Simulation summary

At the r²SCAN level, Ba2Al2Se5 [No. 121] shows a net spin moment of 0.0 Bohr magnetons per atom.

At the HSE06 level, LiCd2InTe4 [No. 121] shows a net spin moment of 0.0 Bohr magnetons per atom.

At the r2SCAN+rVV10 level, NaBiO2 [Cc] shows a net spin moment of 0.0 Bohr magnetons per atom.

According to r²SCAN, Na2OsF7 [No. 2] (remark: the magnetic order is undecided) has a net spin moment of 0.1 Bohr magnetons per atom.

According to r2SCAN+rVV10, Zr(CO3)2 [P21/c] has a net spin moment of 0.0 Bohr magnetons per atom.

At the r2SCAN+rVV10 level, LiSnBr3 [No. 161] shows a net spin moment of 0.0 Bohr magnetons per atom.

At the r²SCAN level, Ti2MoGa [Fm-3m] shows a net spin moment of 0.0 Bohr magnetons per atom.

At the r²SCAN level, Mo3MnFe2NH2 [No. 227] shows a net spin moment of 0.2 Bohr magnetons per atom.

According to GGA-PBEsol, CoRhAs [No. 62] has a net spin moment of 0.0 Bohr magnetons per atom.

According to r2SCAN+rVV10, CrHfO5 [P21] has a net spin moment of 0.0 Bohr magnetons per atom.

According to GGA-PBEsol, LuScTcAu [No. 129] has a net spin moment of 0.0 Bohr magnetons per atom.

At the HSE06+D3 level, N3Cl (chlorine azide) [No. 57] shows a net spin moment of 0.0 Bohr magnetons per atom.

According to r²SCAN, Cs6LiTl5Sn7 [P1] has a net spin moment of 0.0 Bohr magnetons per atom.

At the r²SCAN level, CoNi3Ge2 [No. 11] shows a net spin moment of 0.0 Bohr magnetons per atom.

At the r²SCAN level, Mn2TiTe4 [No. 65] shows a net spin moment of 0.0 Bohr magnetons per atom.

At the r2SCAN+U level, Cu3Fe8AlO16 [P-4m2] (remark: the magnetic order is undecided) shows a net spin moment of 0.4 Bohr magnetons per atom.

According to r2SCAN+rVV10, Pd5Te4 [No. 150] has a net spin moment of 0.0 Bohr magnetons per atom.

At the r²SCAN level, LaAlO3 (lanthanum aluminate) [No. 63] shows a net spin moment of 0.0 Bohr magnetons per atom.

According to r²SCAN, Sc5Co4Pd6Al4Sb [I-4] has a net spin moment of 0.0 Bohr magnetons per atom.

According to HSE06, Cs3NaGe4 [Pnma] has a net spin moment of 0.0 Bohr magnetons per atom.

According to r²SCAN, CaMn2Co5 [No. 63] (remark: the magnetic order is undecided) has a net spin moment of 2.0 Bohr magnetons per atom.

At the r²SCAN level, MnCo3NiAl4 [No. 65] shows a net spin moment of 0.0 Bohr magnetons per atom.

According to r²SCAN, MgPdCu [No. 11] has a net spin moment of 0.0 Bohr magnetons per atom.

At the r²SCAN level, Mn24Pd5 [No. 5] shows a net spin moment of 0.0 Bohr magnetons per atom.